First-principles data

O-vacancy defect near the interface between Al₂SiO₅ and GaN(0001), 1.5 Å into amorphous Al₂SiO₅ from interface 2 (N face, (0001̄), of GaN against Al₂SiO₅), site bonded to 2 Al + 1 Si / TASK (remark: one site in one model; the defect moves or rebonds away from this site; its rebonding leaves an atom further out short of a bond; a lower structure may be missing; the same calculation in HSE06 missed its lab check) / +2/0 CTL relative to the GaN VBM 2.88 eV
an N dangling bond (backed by two Si and one Ga) with added F near the interface of Si3N4 on the polar faces of GaN, 1.1 Å into the amorphous Si3N4 from interface 1, the Ga face, (0001), of GaN against Si3N4 / HSE (remark: one site in one model; the glass itself may hold the carrier; a lower structure may be missing; the passivant doesn't stay bonded at the defect; the defect moves or rebonds away from this site; a nearby site is lower; a lower state of another sort isn't counted; this method missed its lab check) / 0/-1 CTL relative to the GaN VBM 0.65 eV
Ga vacancy near the pseudomorphic Al₀.₂₅Ga₀.₇₅N/GaN(0001) interface, 4.2 Å into the Al0.25Ga0.75N from interface 1, the Ga face, (0001), of GaN against Al0.25Ga0.75N / TASK (remark: one site in one model; a metastable level in HSE06; a broken-symmetry spin state; the same calculation in HSE06 missed its lab check) / +1/0 CTL relative to the GaN VBM 0.02 eV
Ga_Si near the SiO₂/GaN polar-face interfaces, GaN(0001̄)/a-SiO₂, N face, interface 2, 1.3 Å into a-SiO₂, site coordinated by 1 N + 3 O / HISS (remark: one site in one model; a metastable level in HSE06; involves a charge at which the stack's own anions bond to each other; the same calculation in HSE06 missed its lab check) / +1/0 CTL relative to the GaN VBM 1.99 eV